crystal	space group	system	functional	result
NiGe3S4	Pmmm	-	PBEsol	density of states within about 0.2 eV of the Fermi level 0.489 states/eV per atom; spin polarisation near the Fermi level -1.22 %; largest spin moment on one atom 0.081 μB
Ni4Pt4Fe	I4/mmm	-	vdW-DF2	density of states within about 0.2 eV of the Fermi level 0.970 states/eV per atom; spin polarisation near the Fermi level -22.59 %; largest spin moment on one atom 2.869 μB
Y3Co2Zn	P4/mmm	-	PBEsol+SOC	density of states within about 0.2 eV of the Fermi level 0.630 states/eV per atom; largest spin moment on one atom 0.557 μB; largest orbital moment on one atom, in size 0.043 μB
SnAl2BaO6	P4/mmm	-	MS-PBEl	density of states within about 0.2 eV of the Fermi level 0.180 states/eV per atom
NbZrSe4	P2/m	uniaxial strain ∥ [001]: -3%	LDA	density of states within about 0.2 eV of the Fermi level 0.459 states/eV per atom
Ta3B2	P4/mbm	-4.5% biaxial strain in the (110) plane, other dimensions held	PBEsol	density of states within about 0.2 eV of the Fermi level 0.251 states/eV per atom; energy relative to the unstrained cell 117.0 meV/atom; mean in-plane stress, positive in tension -37.28 GPa
Ta4W2Mo3	P-3m1	-	rSCAN	density of states within about 0.2 eV of the Fermi level 0.594 states/eV per atom
ReB3	R-3m	-	PBEsol	density of states within about 0.2 eV of the Fermi level 0.329 states/eV per atom
dicobalt nitride (Co2N)	P-31m	-	r²SCAN	density of states within about 0.2 eV of the Fermi level 0.914 states/eV per atom
HfFeNaTe4	Cm	-	LDA	density of states within about 0.2 eV of the Fermi level 0.898 states/eV per atom; spin polarisation near the Fermi level -51.20 %; largest spin moment on one atom 1.505 μB
SnCo2	P63/mmc	using the Co2Ge cell parameters	r²SCAN	density of states within about 0.2 eV of the Fermi level 0.908 states/eV per atom; spin polarisation near the Fermi level -51.72 %; largest spin moment on one atom 0.943 μB
PbCuAu2Se4	I-42m	-	PBEsol	density of states within about 0.2 eV of the Fermi level 0.588 states/eV per atom